Simulation summary

With DFT-PBE, we obtain for ordered Mg0.2Zn0.8S (R3m, no. 160) (+3% biaxial strain in the (0001) plane, other dimensions held) a lowest optical phonon frequency at Γ (imaginary shown as negative) of 45.39 cm⁻¹, a ⟨ε∞⟩ of 5.566 and a n_avg (long-wavelength limit, mean over directions) of 2.359.
With SevenNet-l3i5 (machine-learned potential), we obtain for CaCuH3 (Pm-3m, no. 221) a lowest optical phonon frequency at Γ (imaginary shown as negative) of -121.5 cm⁻¹.
With PET-MAD-S 1.6 (machine-learned potential), we obtain for Ru4GeC3 (R3m, no. 160) (remark: doubtful: it relaxed to a cell whose proportions differ from the given one's by over 8%) a lowest optical phonon frequency at Γ (imaginary shown as negative) of 93.58 cm⁻¹.
Calculations on Mg3Hg2ZnSe6 (P3m1, no. 156) with DFT-PBE yield a lowest optical phonon frequency at Γ (imaginary shown as negative) of 17.98 cm⁻¹.
Calculations on Si2CGe (P-4m2, no. 115) (-1% biaxial strain in the (001) plane) with GFN1-xTB (tight binding) yield a lowest optical phonon frequency at Γ (imaginary shown as negative) of 154.3 cm⁻¹.
With SevenNet-l3i5 (machine-learned potential), we obtain for a two-dimensional (2D) nanosheet of ReSeTe (on the lattice of WSeTe) (remark: doubtful: it relaxed to a cell whose proportions differ from the given one's by over 8%) a lowest optical phonon frequency at Γ (imaginary shown as negative) of 69.07 cm⁻¹.
With PBE+D3(BJ), we obtain for O1-NiO2 (P-3m1) a lowest optical phonon frequency at Γ (imaginary shown as negative) of 481.1 cm⁻¹.
Calculations on AlB3N2As2 (R3m, no. 160) with PET-OMat-S (machine-learned potential) yield a lowest optical phonon frequency at Γ (imaginary shown as negative) of 114.2 cm⁻¹.
With DFT-PBEsol, we obtain for CrAl3 (Pm-3m) a lowest optical phonon frequency at Γ (imaginary shown as negative) of 228.7 cm⁻¹.
With PET-OMAD-S (machine-learned potential), we obtain for GaAl2 (P-3m1) (+3% uniaxial strain along [0001]) a lowest optical phonon frequency at Γ (imaginary shown as negative) of 70.06 cm⁻¹.
With DFT-PBEsol, we obtain for GeSiO4 (P21212) (+2.4% biaxial strain in the (100) plane, other dimensions held) a lowest optical phonon frequency at Γ (imaginary shown as negative) of 219.1 cm⁻¹, a ⟨ε∞⟩ of 4.157 and a n_avg (long-wavelength limit, mean over directions) of 2.039.
With DFT-PBEsol, we obtain for LaIr3Ge2 (P6/mmm, no. 191) (+1.5% uniaxial strain along [1-100]) a lowest optical phonon frequency at Γ (imaginary shown as negative) of 47.15 cm⁻¹.